DFT results

At the r2SCAN meta-GGA level, cubic Li2 Rh1 Si1 (space group F-43m) shows a hyperbolic bandwidth of 0.00 eV, a C* value in CIELAB colour space of 9, a perceptual lightness L* of 81, an a* (+ red, − green) of 8, a b* of 5 and a minimum ħω_p over polarizations of 7.23 eV.
At the r2SCAN+rVV10 level, hexagonal K1 Te3 Zr2 (space group P-6m2) shows a hyperbolic bandwidth of 0.05 eV, a C* value in CIELAB colour space of 4, a perceptual lightness L* of 62, an a* (+ red, − green) of 0.00, a b* of 4 and a minimum ħω_p over polarizations of 0.66 eV.
At the r2SCAN meta-GGA level, tetragonal Bi4 Cd3 Cs2 Pb1 (space group P-4m2) shows a hyperbolic bandwidth of 0.00 eV, a C* value in CIELAB colour space of 6, a perceptual lightness L* of 75, an a* (+ red, − green) of -5, a b* of -3 and a solar absorptance of a flat surface of 56 %.
According to r2SCAN meta-GGA, Heusler LiPd₂Ga has a hyperbolic bandwidth of 0.00 eV, a C* value in CIELAB colour space of 10, a perceptual lightness L* of 80, an a* (+ red, − green) of 4, a b* of 9 and a minimum ħω_p over polarizations of 6.98 eV.